| Crystal | Space group | Method | Formation energy per atom [eV/atom] | experiment |
|---|---|---|---|---|
| NaLaTiO4 | P4/nmm | r²SCAN | -3.24 | - |
| ErNi2P2 | I4/mmm | r²SCAN+rVV10 | -1.12 | - |
| Tb3AuO6 | P-1 | r²SCANh | -3.01 | - |
| Sc2BiTe | Pbcm | r²SCAN | -1.11 | - |
| NiAs-type TiSb | P63/mmc | r²SCAN | -0.56 | formation enthalpy = -140.6 kJ/mol (combustion calorimetry) |
| BaBiO(BO3) | Pnma | HSE | -2.25 | - |
| Ta2Mo2O11 | R-3m | r²SCAN+D4 | -2.58 | - |
| AgCuCdSiTe4 | I-4 | r²SCAN | -0.23 | - |
| MnSb2O6 | P321 | r²SCAN+U | -1.79 | - |
| Ag3AuO2 | R-3m | r²SCAN | -0.14 | - |
| LaMnFeSi2 | P4/nmm | r²SCAN | -0.56 | - |
| HfNiBi | F-43m | r²SCAN | -0.23 | - |
| YCuIn | P-62m | r²SCAN+rVV10 | -0.51 | - |
| LiMg2GaSe4 | Pmn21 | r²SCAN+rVV10 | -1.24 | - |
| Ca6Cr2N6H | R-3 | r²SCAN | -1.09 | - |
| Sc4In2O9 | P-3c1 | r²SCAN+rVV10 | -3.20 | - |
| Mg2V4O9 | C2/c | HSE | -2.71 | - |
| NiPd2Sn4 | C2/m | r²SCAN | -0.33 | - |
| ScV15O24 | P1 | r²SCAN+U | -2.60 | - |
| CuMg2AlSe4 | I-42m | r²SCAN+rVV10 | -1.08 | - |
| RhAs | Pnma | r²SCAN | -0.52 | - |
| CuHg2AlTe4 | I-4 | r²SCAN+rVV10 | -0.28 | - |
| Nb4O5 | P42/nmc | r²SCAN | -2.41 | - |
| La6ZnSi2 | P-62m | r²SCAN | -0.46 | - |
| Ra2CoO3 | Immm | r²SCAN+rVV10 | -2.17 | - |
| antiperovskite La3AlC | - | r²SCAN+rVV10 | -0.28 | - |
| Mg2Cd3TeS4 | I-4m2 | r²SCAN+rVV10 | -1.05 | - |
| Li3CrV4O8 | C2/m | r²SCAN+U | -2.37 | - |
| Pr3InO | Pm-3m | r²SCAN+rVV10 | -1.58 | - |
| Nb3ZnC | Cmcm | r²SCAN | -0.40 | - |
| Bi2TeS2 | R-3m | r²SCAN+rVV10 | -0.31 | - |
| YIn3N4 | Cm | r²SCAN | -0.48 | - |